Ra2Ag5CmS6 (C2/m) by r²SCAN => silver 4d occupation number per atom 9.8, centroid of the occupied Ag 4d PDOS (E$_{VBM}$ = 0) -3.59 eV, Cm 6d orbital occupancy per atom 1.9, Cm 5f orbital occupancy per atom 7.2, occupied Cm 5f band center relative to the VBM -2.88 eV, sulfur 3p occupation number per atom 5.0
V4SiC2P (P-6m2) by r²SCAN => vanadium 3d occupation number per atom 4.0, V 3d-band center vs. E$_{F}$ (occupied states) -3.06 eV, silicon 3p occupation number per atom 2.8, Si 3p-band center vs. E$_{F}$ (occupied states) -3.89 eV, carbon 2p occupation number per atom 3.3, C 2p-band center vs. E$_{F}$ (occupied states) -4.70 eV